DFT results

Within r²SCAN with HSE06 band edges, Al on Zr's site in CaZr(SO4)3 in R3c (in the growth that favours it most) is found to have a formation energy ΔE_f with the Fermi level at the center of the bandgap of 0.91 eV.
The (0 0 1) facet of Mg2TeS in No. 122 (top layer a half-occupied layer of Mg, then TeS) was studied in r²SCAN+rVV10, where its γ_surf equals 0.79 J/m2.